At the TASK on r2SCAN geometries level, Si (Fd-3m) doped with 0.463 at.% substitutional Bi (2.3×10²⁰ cm⁻³) (periodic neutral impurities, r2SCAN lattice of the undoped host, spin-orbit coupling neglected) (remark: not checked against measurements) shows a number of free electrons per dopant of 1.
According to TASK on r2SCAN geometries, InAs (space group F-43m) doped with 6.6×10²⁰ cm⁻³ Sn occupying 3.7% of the In sublattice (neutral dopants in a periodic supercell, lattice constants fixed at the undoped r2SCAN+rVV10 values, without SOC) (remark: not checked against measurements) has a number of free electrons per dopant of 1.